Calculated properties

CsYMgTe3 in Cmcm by HSE → theoretical minimum vertical gap between the valence and conduction bands 2.58 eV
KInS2 in R-3m by HSE → theoretical minimum vertical gap between the valence and conduction bands 3.20 eV